Calculations on a Zn atom (neighbours O at 1.86, 1.98 and 2.05 Å; nearest metal Ga at 2.76 Å; 1.9 Å from the defect) at an O vacancy (charge +1; the missing O was bonded to 2 Ga and 1 Zn; nearest metals Ga at 1.7 Å, Zn at 1.9 Å, In at 2.8 Å, Ga at 2.8 Å and In at 3.4 Å) in InGaZnO4 with an amorphous structure with HSE06 on r2SCAN geometries (remark: not checked against measurements; a learned potential made the glass; the isotropic part lacks core polarization; this form is never the stable one in HSE06) yield an isotropic ⁶⁷Zn hyperfine coupling of 125 MHz, a principal ⁶⁷Zn hyperfine value (smallest in size) of 112 MHz, a principal ⁶⁷Zn hyperfine value (middle in size) of 118 MHz and a principal ⁶⁷Zn hyperfine value (largest in size) of 144 MHz.